DFT results

| crystal | space group | system | functional | remark | surface energy [J/m²] |
|---|---|---|---|---|---|
| HCl | Cmc21 | (310) surface | r2SCAN+rVV10 | - | 0.10 |
| AgMgGaSe3 | Cm | (010) surface plane | r2SCAN+rVV10 | - | 0.45 |
| SrSi7P10 | P1 | (001) surface plane | r²SCAN | may be polar | 0.76 |
| Fe13Ge2 | P-1 | (131) surface plane | GGA-PBEsol | - | 2.55 |
| P4O7Se | P-1 | (11-1) surface plane | r2SCAN+D4 | - | 0.16 |
| Y3Zr2N4 | C2/m | (31-2) surface | r²SCAN | - | 1.26 |
| HfZrO4 | P21 | (11-1) surface | r²SCAN | - | 1.41 |
| perovskite YRuO3 | - | (210) surface plane | r²SCAN | - | 1.64 |